Q: What does r2SCAN0 give for tetragonal Mg5 O6 Zn1 [P4/mmm] (at a pressure of 6 GPa)?
A: The computed smallest direct gap is 7.101 eV.

Task: estimate the r2SCAN+D3(BJ) result for monoclinic Hf2 Pt2 Se7 Te1 [Pm].
Answer: mean distance from Pt to its 6 nearest neighbours 2.570 Å

Task: estimate the DFT (PBEsol) result for tetragonal Fe2 Ge1 Si1 Y1 [I4mm].
Answer: density 6.693 g/cm³, mean distance to the nearest neighbour 2.412 Å, lattice constant a 3.937 Å, lattice constant c 9.643 Å and mean distance from the Fe site to its 4 nearest neighbours 2.272 Å

Task: estimate the HSEsol+SOC result for tetragonal In1 Pt1 Zn2 [I-4m2].
Answer: density of states within about 0.2 eV of the Fermi level 0.140 states/eV per atom

Task: estimate the PET-OMat-S (machine-learned potential) result for tetragonal Ag1 Al2 Ca1 Ga1 [I4mm].
Answer: bulk modulus 64 GPa

Task: estimate the PET-MAD-S 1.6 (machine-learned potential) result for Li2MgSiSe4 [I-4].
Answer: lowest optical phonon at the zone centre (negative if imaginary) 67.06 cm⁻¹

Task: estimate the r2SCAN meta-GGA result for SrY3Si4 [Cm].
Answer: density 4.219 g/cm³, mean distance to the nearest neighbour 2.736 Å, lattice constant a 8.783 Å, lattice constant b 7.764 Å, lattice constant c 5.816 Å and β of the conventional cell 112.1 °

Q: What does DFT (PBEsol) give for orthorhombic C1 Ge4 Si1 Sn2 [Fmm2]?
A: The volume is 22 Å³ per atom.

Task: estimate the PET-MAD-S 1.6 (machine-learned potential) result for hexagonal Si1 Ti1 Zr1 [P-62m].
Answer: lowest optical phonon at the zone centre (negative if imaginary) 141.6 cm⁻¹

Q: What does PET-OMAD-S (machine-learned potential) give for Zn6SnO8 [Fm-3m]?
A: The lowest optical phonon at the zone centre (negative if imaginary) is 60.61 cm⁻¹.

Task: estimate the r2SCAN meta-GGA result for kesterite silver zinc tin sulfide (at a pressure of 2 GPa).
Answer: volume 22 Å³ per atom

Task: estimate the rev-vdW-DF2 result for triclinic Ag1 Br1 I5 Sr1 [P1] (remark: doubtful: it includes the strain energy of another functional's geometry).
Answer: energy of formation -1.0 eV per atom

Q: What does PET-MAD-S 1.6 (machine-learned potential) give for tetragonal Br4 I2 K2 Te1 [I4/m]?
A: The shear modulus (Hill average) is 5.31 GPa, the Young's modulus (Hill average) is 13.87 GPa, the elastic constant C11 is 17.93 GPa, the elastic constant C12 is 5.71 GPa, the elastic constant C13 is 9.47 GPa and the elastic constant C33 is 24.68 GPa.

Q: What does r2SCAN+SOC give for tetragonal Ag3 Ba1 Y2 [P4/mmm]?
A: The volume is 27 Å³ per atom.

Q: What does SevenNet-l3i5 (machine-learned potential) give for tetragonal Fe1 Mn3 Ni2 [P4/mmm] (biaxially strained by +1.5% in the (110) plane) (remark: without LO-TO splitting)?
A: The top optical phonon is 280 cm⁻¹.

Task: estimate the HSE06 hybrid DFT result for trigonal Al1 Ga5 N6 [P31m] (remark: doubtful: it includes the strain energy of another functional's geometry).
Answer: energy of formation -0.7 eV per atom